Formula; Space group; Case; Method; Maximum dynamically screened moment of a d shell in the paramagnetic state [μB]; Largest unscreened (instantaneous) d-shell local moment [μB]
Al3Co4Fe(110); P4/mmm; 8.0 Å slab; PBEsol+DMFT; 2.609; 2.812